Calculated properties

| Compound | Case | Functional | Remark | Result |
|---|---|---|---|---|
| amorphous Ga-Zn oxide (Ga:Zn = 1:5) | Ga atom (bonded to 4 O; 2.97 Å from the defect) at an O vacancy holding one H (charge +1; as H on metal; the missing O was bonded to 4 Zn; nearest metals Zn at 1.7 Å, Zn at 2.1 Å, Zn at 2.7 Å, Zn at 2.7 Å and Ga at 3.2 Å) | r2SCAN meta-GGA | not checked against measurements; a learned potential made the glass; without the cell's charged background, about 0.2 eV higher per unit of positive charge; with the core hole its sign may differ | initial-state chemical shift of the Ga 1s binding energy from its mean in the defect-free film -0.32 eV; defect-induced initial-state shift in the Ga 1s binding energy of the same atom -0.01 eV |
| Si(100)-(2×1), with one H on each dimer atom | etch step (*Si)2(*SiH)SiH + H2(g) → (*Si)2SiH2 + *SiH2 (H2 breaking the Si-Si dimer bond), 1.18 nm² cell | rev-vdW-DF2//r2SCAN+rVV10 | r2SCAN+rVV10 missed its lab check on barriers | activation energy from the adsorbed state 2.46 eV; TS energy relative to separated reactants 2.41 eV; reverse reaction barrier 2.58 eV; overall activation energy, taken as the largest climb from any state to a later one 2.46 eV |
| Si0.5Ge0.5(100)-(2×1), with one H on each dimer atom | etch step (*Ge)2(*SiH)GeH + F2(g) → (*Ge)(*SiH)GeHF + *GeF (F2 breaking the Ge-Ge back bond), in-plane supercell area: 1.22 nm2 | r2SCAN+rVV10 | not checked against measurements; one random arrangement of the alloy | E(product) − E(separated reactants) -5.56 eV |
| bare monoclinic ZrO2(-111) | recoil ejection of O from the surface, kick along the outward normal to the O atom, which has 3 O-Zr bonds to the surface and lies 0.45 Å below the highest atom, 1.33 nm² cell at 0 K, one trajectory after a recoil of 10.53 eV | r2SCAN molecular dynamics | - | elevation of O relative to its starting height at an elapsed time of 4.86 fs 0.54 angstrom; elevation of O relative to its starting height at an elapsed time of 10.25 fs 1.07 angstrom; elevation of O relative to its starting height at an elapsed time of 15.64 fs 1.51 angstrom; elevation of O relative to its starting height at an elapsed time of 23.83 fs 2.04 angstrom; elevation of O relative to its starting height at an elapsed time of 33.71 fs 2.57 angstrom; elevation of O relative to its starting height at an elapsed time of 43.21 fs 3.00 angstrom |
| MoO2(NH)Br2* → MoO2(NH)Br* + Br* on the Mo/N-terminated β-Mo2N(001) surface | - | RPBE//rev-vdW-DF2 | - | activation energy from the adsorbed reactant 0.02 eV |
| zinc blende GaN doped with 33.3% Dy on the cation sites | zero external stress, random alloy modelled by one Ga32Dy16N48 SQS | r2SCAN+rVV10 | not checked against measurements | lattice parameter a 4.737 angstrom |
| alpha-cristobalite SiO2(101) with 4.9 surface Si-H sites/nm² | reaction Si-H* + aniline → Si-NHPh* + H2, 1.63 nm² periodic slab model | r2SCAN+rVV10 | not checked against measurements | energy change of reaction from isolated reactants to adsorbed products -0.80 eV; energy of the separated products relative to the separated reactants -0.75 eV; energy of desorption of the volatile product 0.05 eV |
| the aqueous cleavage of the Ge-Ge bond of GeHF2-GeH3 (a cluster model of germanium) by HF2⁻ | 3 further explicit waters, etchant at 1 mol/L, associative path | PBE0-D3(BJ)/SMD//B3LYP-D4 | this method missed its lab check | ΔG_RC relative to isolated reactants (T = 25 °C) 29.2 kJ mol⁻¹; Gibbs free energy of the first intermediate (adduct) relative to the separated reactants at 25 °C 16.7 kJ mol⁻¹; ΔG of the second intermediate vs. separated reactants (adduct, 25 °C) 64.5 kJ mol⁻¹; Gibbs energy of the third transition state relative to the separated reactants (Ge-Ge breaks, 25 °C) 137.9 kJ/mol; G_rel of intermediate 3 (bond cleaved, new substituent on the central atom, 25 °C, zero at isolated reactants) 111.5 kJ mol⁻¹; Gibbs free energy of the fourth transition state (2 H transfers) relative to the separated reactants at 25 °C 116.7 kJ mol⁻¹ |
| amorphous 5:1:3 indium-gallium-zinc oxide | O atom (neighbours Ga at 1.85 Å (which has 4 O), In at 2.06 Å (4 O), In at 2.14 Å (5 O); 2.52 Å from the defect) at an O vacancy (charge 0; the missing O was bonded to 4 In; nearest metals In at 1.8 Å, In at 2.2 Å, In at 2.3 Å, In at 2.5 Å and In at 3.7 Å), broadened by 1 eV, energy scale aligned to the experimental peak of ZnO | r2SCAN with a full core hole | such values missed their lab check; a learned potential made the glass | O K-edge onset energy (σ = 0.25 Mb) 531.35 eV; centroid energy of the O K-edge absorption spectrum between 528 and 548 eV 538.43 eV; E_peak (O K-edge XAS, peak 1 of 3) 534.0 eV; E_peak (O K-edge XAS, 2nd of 3 peaks) 538.2 eV; O K-edge XANES peak position (peak 3 of 3) 544.4 eV |
| adsorbed TiCl4 on bare amorphous HfO2 | molecular adsorption, coverage 0.84 nm⁻² | HSE06-D3//r2SCAN+rVV10 | not checked against measurements; partly dissociated, with a bond stretched by over 18%; one small patch, and a learned potential made the glass | adsorption energy E_ads (negative = exothermic) -3.50 eV |
| the first intermediate in the aqueous cleavage of the Si-N bond of Si(NH2)2F-NHSiH3 (a cluster model of silicon nitride) by NH3 | 3 further explicit waters, etchant at 1 mol/L, associative path; at this point: adduct | ωB97M-V/SMD//B3LYP-D4 | - | Wiberg bond index (WBI) for the Si-N bond to the departing group 0.72; partial charge on the central Si from IAO population analysis 1.78 e; IAO charge on the leaving N -1.18 e; Wiberg index of the Si–O bond just formed 0.53 |
| gas-phase dipolar dissociation e⁻ + CH2FCHF2 → CHF2⁻ + CH2F⁺ + e⁻ | parent molecule: 1,1,2-trifluoroethane | CCSD(T)//ωB97X-D3(BJ) | not checked against measurements | 0 K thermochemical threshold energy 12.29 eV |
| gas-phase dissociative electron attachment e⁻ + BH(NMe2) → B(NMe2) + H⁻ | - | r2SCAN-D4//ωB97X-D3(BJ) | not checked against measurements | 0 K thermochemical threshold energy 2.59 eV |
| gaseous RhI4 | name: rhodium tetraiodide | binary-encounter-Bethe (BEB) theory on Hartree-Fock orbitals with an ωB97M-V threshold | not checked against measurements; its ionization threshold is unsure; Hartree-Fock's electronic state may differ from DFT's | peak electron-impact TICS 23.7 Å²; energy of the electron-impact ionisation cross-section maximum 58 eV |
| amorphous In-Zn oxide (In:Zn = 1:1) | O atom (neighbours Zn at 2.04 Å (which has 5 O), In at 2.06 Å (5 O), Zn at 2.15 Å (5 O), In at 2.21 Å (5 O); 2.55 Å from the defect) at interstitial H (charge -1; as H on metal; nearest metals In at 1.8 Å, Zn at 1.9 Å, In at 2.5 Å, In at 2.8 Å and Zn at 2.8 Å) | r2SCAN ΔSCF | not checked against measurements; a learned potential made the glass; usually not the lowest form at this charge; without the cell's charged background, about 0.2 eV higher per unit of positive charge | O 1s core-level binding energy shift relative to the O average in the defect-free film -1.09 eV |
| As substituting for one W atom at a depth of 3.1 Å in W(100) | - | BEEF-vdW on rescaled rev-vdW-DF2 geometries | the same calculation in rev-vdW-DF2 missed its lab check on pure metals | energy change on replacing one tungsten atom with arsenic drawn from gaseous AsH3 less 3/2 H2, the removed atom going to solid tungsten 0.95 eV; seg. energy (ref. like site at depth 4.6 Å, negative favors this site) -0.55 eV |